First-principles data

Compound  Space group  Case  Theory  Result
CrCo2Zn2  I4/mmm  neutral H interstitial, 25-atom cell  DFT-r2SCAN  average DOS within approximately ±0.4 eV of the Fermi level 0.648 states/eV per atom
Sc2Ge  P4/nmm  Sn at the Ge position (Sn_{Ge}), 1 in 8  DFT-r2SCAN  average DOS within approximately ±0.4 eV of the Fermi level 0.706 states/eV per atom
GeSi7  R-3m  under +0.8% of biaxial strain in the (0001) plane ({111} on the underlying cubic axes)  GFN1-xTB (tight binding)  average DOS within approximately ±0.4 eV of the Fermi level 0.718 states/eV per atom
Sn3PdBa  I4mm  -  DFT-HSE06  average DOS within approximately ±0.4 eV of the Fermi level 0.301 states/eV per atom
Chevrel-phase BiMo6Se8  -  W at the Mo position (W_{Mo}), 1 in 12  r²SCAN+rVV10  average DOS within approximately ±0.4 eV of the Fermi level 0.362 states/eV per atom
InAu2Ni  P4/mmm  neutral missing Ni atom (v_{Ni}), 32-atom cell  optPBE-vdW  average DOS within approximately ±0.4 eV of the Fermi level 0.454 states/eV per atom
SiSn  Fmmm  neutral H interstitial, 32-atom cell  r²SCAN+D3(BJ)+SOC  average DOS within approximately ±0.4 eV of the Fermi level 0.166 states/eV per atom
Co6Ir  P-6m2  -  DFT-r2SCAN  average DOS within approximately ±0.4 eV of the Fermi level 0.882 states/eV per atom; spin polarisation of the electronic states near the Fermi level -51.86 %; largest atomic spin magnetic moment 1.901 Bohr magnetons
Pt6CrNb  P4/mmm  -  N12  average DOS within approximately ±0.4 eV of the Fermi level 0.814 states/eV per atom; spin polarisation of the electronic states near the Fermi level 53.87 %; largest atomic spin magnetic moment 3.096 Bohr magnetons
RuTiBa2O6  Cmmm  La at the Ba position (La_{Ba}), 1 in 6  DFT-PBEsol  average DOS within approximately ±0.4 eV of the Fermi level 0.324 states/eV per atom; net magnetic moment of the simulation cell (spin only) 0.099 Bohr magnetons; largest atomic spin magnetic moment 0.617 Bohr magnetons
Rh2RuScB  P4/mmm  neutral missing Ru atom (v_{Ru}), 30-atom cell  DFT-HSE06  average DOS within approximately ±0.4 eV of the Fermi level 0.406 states/eV per atom
AlCo4Si3Ge4  I-42m  -  DFT-r2SCAN  average DOS within approximately ±0.4 eV of the Fermi level 0.482 states/eV per atom; CoSiGe–CoAlGe mixing energy (P4/nmm endmembers as reference) -8.659 meV per atom